First-principles data

r²SCAN predicts that ScTlGeI6 (P312) has a calculated band gap of 2.3 eV.

B3LYP+SOC predicts that Sr2CdSb2 (Cmc2_1) has a calculated band gap of 1.4 eV.

HSE06 predicts that Cu4Ni2Sn3Sb3 (R32) has a calculated band gap of 0.0 eV.

r2SCAN+D3(BJ) gives K2GaScO4 (P2/m) a calculated band gap of 4.0 eV.

evGW@r2SCAN gives cinnabar (HgS) a calculated band gap of 2.3 eV. Experimentally, it has a band gap of 2.0 eV (α (cinnabar, hexagonal)).

HSE06 gives TiWS2Te2 (P-6m2) (-1% axial strain in the [11-20] direction) a calculated band gap of 0.0 eV.

revTPSS predicts that NbW3Ru2C3 (P3m1) has a calculated band gap of 0.0 eV.

HSE06 gives FeSi-type PdAl (+0.75% shear, axes [110] and [001]) a calculated band gap of 0.0 eV.

LDA gives AgH (P63/mmc) a calculated band gap of 0.0 eV.

HISS gives V3Cu4 (P6/mmm) a calculated band gap of 0.0 eV.

WC gives Ba2AlBiO6 (Fm-3m) a calculated band gap of 0.0 eV.

r2SCAN+rVV10 predicts that gamma′-Ni3Al (Pm-3m) (under biaxial strain of +0.8% in the (001) plane) has a calculated band gap of 0.0 eV. In the lab, unstrained Ni3Al (Cu3Au type, Pm-3m) shows a band gap of 0 eV (a metal, no gap).